First-principles data

When VNiO₄ (Imma) (+2.4% (001) biaxial strain) is calculated with DFT-PBEsol, the net magnetic moment is 0.04 μB per atom. When Cu₅MnAs (P4/mmm) is calculated with MGGAC, the net magnetic moment is 0.62 μB per atom.